With HSE, we obtain for CaSbAsO6 (P-31m) a calculated energy gap of 4.75 eV.

Calculations on Pd₃Sn₇ (Im3̄m) with rev-vdW-DF2 yield a calculated energy gap of 0.00 eV.

Calculations on BaSrHg₂Sb₂ (P3̄m1) (at 4 GPa) with HSE yield a calculated energy gap of 0.00 eV.

With LDA, we obtain for 9R perovskite BaSiO₃ (+0.75% biaxial strain in the (0001) plane) a calculated energy gap of 3.23 eV.